RPBE gives Cl on S's site next to N on S's site in 2H-MoS2 [P63/mmc] (2H polytype, at the measured lattice, charge -1, Cs symmetry) an average distance between the defect N atom and 3 neighboring Mo atoms of 1.997 Å.